formula; symmetry; case; functional; remark; defect formation enthalpy with the Fermi energy at midgap [eV]
MgSnP2; I-42d; P on Sn's site, in the growth that favours it most; r2SCAN with HSE06 band edges; further charges may be stable; 1.23